compound & method & remark & result \\
\hline
trigonal MgCl$_2$(0001)/trigonal La$_2$O$_2$S(0001) interface & r2SCAN+rVV10 & - & work of separation 0.239 J/m²; shortest distance across 3.21 Å; interface dipole -0.0891 eV \\
tetragonal LaOF(101)/trigonal La$_2$O$_2$Se(0001) interface & r2SCAN+rVV10 & - & work of separation 1.78 J/m²; shortest distance across 2.33 Å; interface dipole 0.246 eV \\
cubic CuBr(110)/tetragonal CdSiAs$_2$(101) interface, lattice match 2 & r2SCAN+rVV10 & - & work of separation 0.396 J/m²; shortest distance across 2.30 Å; interface dipole 0.369 eV \\
cubic BaSnO$_3$(100)/tetragonal AgGaS$_2$(101) interface & r2SCAN+rVV10 & - & work of separation 1.07 J/m²; shortest distance across 1.85 Å; interface dipole -1.23 eV \\
hexagonal CdS(11$\bar{2}$0)/orthorhombic ScAlN$_2$(110) [wurtzite (10-10)] interface & r2SCAN+rVV10 & - & work of separation 1.10 J/m²; shortest distance across 2.17 Å; interface dipole 1.50 eV \\
fcc Pt(110)/rhombohedral CuAlO$_2$(01$\bar{1}$2) interface & r2SCAN+rVV10 & this method failed a lab check: work of separation & work of separation 1.57 J/m² \\
Fm-3m CaS(100) on F-43m GaP(100), fit 2 & r2SCAN+rVV10 & - & work of separation 0.838 J/m²; shortest distance across 2.52 Å; interface dipole -1.34 eV \\
cubic LiBr(100)/tetragonal CuInS$_2$(110) interface, lattice match 2 & r2SCAN+rVV10 & - & work of separation 0.397 J/m²; shortest distance across 2.48 Å; interface dipole -0.458 eV \\
hexagonal GaS(0001)/rhombohedral Bi$_2$Te$_2$S(0001) interface & r2SCAN+rVV10 & - & work of separation 0.209 J/m²; shortest distance across 3.67 Å; interface dipole -0.00332 eV \\
Pm-3m KMgF3(100) on F-43m GaAs(100) & r2SCAN+rVV10 & - & work of separation 0.645 J/m²; shortest distance across 2.04 Å; interface dipole -0.663 eV \\
tetragonal Mo$_3$B$_2$(100)/zinc-blende AlSb(100) interface, lattice match 2 & r2SCAN+rVV10 & this method failed a lab check: work of separation & work of separation 3.25 J/m² \\
rhombohedral PdCoO$_2$(0001)/cubic VH$_2$(111) interface, lattice match 2 & r2SCAN+rVV10 & - & work of separation 3.93 J/m²; shortest distance across 1.69 Å; contact potential -0.0875 eV \\